Computed values

* low-density a-InGaZnO4 (ρ = 4.75 g/cm³), In atom (neighbours O at 2.01, 2.05, 2.09 and 2.10 Å; nearest metal In at 3.22 Å; 2.15 Å from the defect) at an O vacancy (charge +2; the missing O was bonded to 2 In and 1 Ga; nearest metals In at 2.1 Å, In at 2.3 Å, Ga at 2.7 Å, Ga at 3.3 Å and Ga at 3.9 Å): r2SCAN (remark: such values missed their lab check, which had only other elements; a learned potential made the glass) nuclear quadrupole interaction constant C_Q(¹¹⁵In) 235 MHz, electric-field-gradient (EFG) asymmetry η 0.71